formula, symmetry, system, method, density of states within about 0.4 eV of the Fermi level [states/eV per atom]
TaWS2Se2, P3m1, "neutral W on the Ta site, calculated in a cell of 24 atoms", PBE+D3(BJ), 0.292
YSc4N5, I4/mmm, "neutral Y vacancy defect, calculated in a cell of 50 atoms", DFT (r2SCAN), 0.215